With G0W0 from r2SCAN + r2SCAN relaxation energies, we obtain for a silicon atom occupying a selenium lattice site in zinc-blende ZnSe (remark: may be too deep; a charge may not be stable; the host's gap may be too narrow; not converged with the cell's size; not checked against measurements) a (2+/+) thermodynamic transition level above the valence band edge of 0.64 eV.
Calculations on a substitutional calcium dopant in diamond-cubic Ge [Fd-3m] with HSE06 (remark: an unsure finite-size correction; spin-orbit coupling matters here, and is left out; may be too deep; a charge may not be stable; not converged with the cell's size; a less sure level; this method missed its lab check) yield an acceptor ionization energy (0/-) of 0.10 eV and a (0/-) thermodynamic transition level below the conduction band edge of 0.66 eV.
Calculations on a zinc divacancy in monoclinic InGaZnO4 [P2/m] (ordered cation sublattice, most stable configuration taken separately for each charge state) with HSE06 (remark: the pair may not be bound; not checked against measurements) yield a (-/3-) thermodynamic transition level above the valence band edge of 2.05 eV.
With r2SCAN with HSE06 band edges + a polaron self-interaction correction, we obtain for B on Zr's site in HfZrO4 [P-1] (an ordered alloy) (remark: the host's gap may be too narrow; the carriers probably lie mostly on the host's atoms; this method missed its lab check) a (3+/0) thermodynamic transition level above the valence band edge of 0.79 eV, a (3+/0) thermodynamic transition level below the conduction band edge of 4.59 eV, an acceptor ionization energy (0/-) of 1.07 eV and a (0/-) thermodynamic transition level below the conduction band edge of 4.30 eV.
With HSE06, we obtain for a tantalum atom occupying a hafnium lattice site in ferroelectric orthorhombic HfO2 (spin magnetic moments of 0 and 1 μB in charge states -3 and -4, respectively) a (3-/4-) thermodynamic transition level above the valence band edge of 5.54 eV and a (3-/4-) thermodynamic transition level below the conduction band edge of 0.55 eV.
Calculations on an adatom of I on free-standing monolayer 2H-WSe2 with HSE06 (remark: such values missed their lab check) yield a (+/0) thermodynamic transition level above the valence band edge of -0.27 eV, a donor ionization energy (+/0) of 2.35 eV, an ε(+1/0) vs. vacuum of -5.75 eV, an acceptor ionization energy (0/-) of 1.09 eV, a (0/-) thermodynamic transition level below the conduction band edge of 0.98 eV and an ε(0/-1) vs. vacuum of -4.38 eV.
With r2SCAN+rVV10, we obtain for a vacancy on the Sn site of free-standing puckered single-layer SnSe (remark: the carrier is lower when delocalised; an unsure charge correction; such values missed their lab check) a (2+/0) thermodynamic transition level above the valence band edge of -0.33 eV, a (2+/0) thermodynamic transition level below the conduction band edge of 1.71 eV and an ε(+2/0) vs. vacuum of -4.98 eV.
Calculations on a titanium atom occupying a silicon lattice site in 4H-SiC (k configuration on the Si sublattice, M(q = 0) = 0 μ_B, M(q = -1) = 1 μ_B) with DD-r2SCAN yield an acceptor ionization energy (0/-) of 3.15 eV and a (0/-) thermodynamic transition level below the conduction band edge of 0.36 eV. Experimentally, SiC (4H, P63mc) has a defect level below the conduction band of 0.17 eV (for Ti, acceptor, deeper of two Ti levels) and a defect level below the conduction band of 0.16 eV (for Ti, acceptor, cubic site).
Calculations on a silver atom occupying a silicon lattice site in alpha-Si3N4 (substitutional on Wyckoff letter c (multiplicity 6), nitrogen coordination number 4, mean neighbour distance 1.74 Å) with r2SCAN with HSE06 band edges (remark: less sure for a partly filled d or f shell; an unsure finite-size correction; the host's gap may be too narrow) yield a (2-/3-) thermodynamic transition level above the valence band edge of 3.67 eV and a (2-/3-) thermodynamic transition level below the conduction band edge of 2.46 eV.
With G0W0 from r2SCAN + r2SCAN relaxation energies, we obtain for a lithium atom occupying a titanium lattice site in rutile (TiO2) (remark: the host's gap is unsure; the carriers probably lie mostly on the host's atoms; not converged with the cell's size; not checked against measurements) a (+/0) thermodynamic transition level above the valence band edge of 0.40 eV.
Calculations on complex of Re_Mo and a nearby H adatom in unsupported monolayer 2H-MoS2 with HSE06 (remark: such values missed their lab check) yield a (2+/+) thermodynamic transition level above the valence band edge of 0.23 eV, a (2+/+) thermodynamic transition level below the conduction band edge of 1.99 eV, an ε(+2/+1) vs. vacuum of -6.14 eV, a (+/0) thermodynamic transition level above the valence band edge of 0.74 eV, a donor ionization energy (+/0) of 1.48 eV and an ε(+1/0) vs. vacuum of -5.64 eV.
With DD-RSH-CAM, we obtain for a hafnium atom occupying an yttrium lattice site in YAG (Y3Al5O12) (remark: spin-orbit coupling matters here, and is left out; less sure for a partly filled d or f shell; a lower state may be missing; the carriers may be the host's own; a charge may not be stable; the host's gap may be too wide; this method missed its lab check) an acceptor ionization energy (0/-) of 7.63 eV and a (0/-) thermodynamic transition level below the conduction band edge of 0.46 eV.
With HSE06, we obtain for W on Sn's site in rutile SnO2 [P42/mnm] (net spin 0 μB at charge +2 and 1 μB at charge +1) a (2+/+) thermodynamic transition level above the valence band edge of 2.03 eV and a (2+/+) thermodynamic transition level below the conduction band edge of 0.83 eV.
Calculations on Au on Si's site next to Sb on Si's site in diamond cubic Si [Fd-3m] (net spin 2 μB at charge 0 and 1 μB at charge -1) with HISS (remark: the spin is unsure; this method missed its lab check) yield an acceptor ionization energy (0/-) of 0.96 eV and a (0/-) thermodynamic transition level below the conduction band edge of 0.46 eV.
Calculations on a molybdenum atom occupying a zirconium lattice site in baddeleyite (ZrO2) (spin magnetic moments of 1 and 2 μB in charge states +1 and 0, respectively) with HISS (remark: this method missed its lab check) yield a (+/0) thermodynamic transition level above the valence band edge of 2.94 eV and a donor ionization energy (+/0) of 3.20 eV.
Calculations on the nitrogen–vacancy centre in cubic C [Fd-3m] (ground-state configuration in each charge state) with HSEsol yield an acceptor ionization energy (0/-) of 2.56 eV, a pressure coefficient of the (0/-1) charge transition level with respect to the valence band edge of 0 meV/GPa and a d[EC − ε(0/-1)]/dP of 6 meV/GPa.